First-principles data

## tetragonal MoRh2O6 in P4_2/mnm, #136, (001) facet, 13.5 Å thick layer
DFT-HSE06 results
remark: doubtful
theoretical bandgap: 0.55 eV

## monoclinic Ge3S2I2 in C2/m, #12, sheet, layer count 2
DFT-HSE06 results
theoretical bandgap: 1.55 eV

## cubic MnCo in Pm-3m, #221
PBEsol+DMFT results
theoretical bandgap: 0.00 eV

## TbH2O2Cl in P21/m, (010) surface, 3.6 Å film
HSE03 results
remark: not the ground state; doubtful: the cells may differ in a second way, such as a distortion that only some of them made, so their differences needn't come from the stated change
E_vac − E_CBM: 1.57 eV

## trigonal Au3Pt2Y3 in P31m, #157
DFT-HSE06 results
mean density of states in a window of roughly ±0.4 eV centred on E_F: 0.466 states/eV per atom

## triclinic GaCsCl3 in P-1, #2, (010) facet, 6.6 Å thick layer
DFT-PBEsol results
avg. NN distance r_NN: 2.458 Å
film thickness (nucleus to nucleus): 4.788 Å
minimum interatomic distance: 2.206 Å

## full-Heusler SnPd2Sc, (110) facet, 4.6 Å thick layer
optB88-vdW results
remark: doubtful: it includes the strain energy of another functional's geometry
surface energy γ: 1.19 J/m²

## orthorhombic PdNa2S2 in Cmc2_1, #36, Cd substitutional on Na (7-fold site), site fraction 1/12
TASK results
theoretical widest band gap in the vicinity of the Fermi level: 1.320 eV
theoretical energy of the lowest unoccupied state relative to the highest occupied state: 0.000 eV

## trigonal Cu4PtCo in P-3m1, #164
WC results
mean density of states in a window of roughly ±0.2 eV centred on E_F: 0.587 states/eV per atom
degree of spin polarisation around E_F: -42.92 %
largest local magnetic moment (spin contribution): 1.625 Bohr magnetons

## Cs2TaBr6 in Fm-3m, (110) surface, 11.3 Å film
DFT-r2SCAN results
avg. NN distance r_NN: 2.829 Å
film thickness (nucleus to nucleus): 11.23 Å
minimum interatomic distance: 2.539 Å

## rhombohedral Ni4CaO8 in R-3m, #166, P substitutional on O (site 2 of 2), x_P = 12.5%
DFT-r2SCAN results
total spin moment m_s of the cell: 1 Bohr magnetons

## tetragonal CoRh2Fe in I-4m2, #119, neutral Rh-site vacancy (site 2 of 2), 32-atom supercell, referenced to the pure elements
DFT-r2SCAN results
remark: doubtful
formation energy E_f: 1.64 eV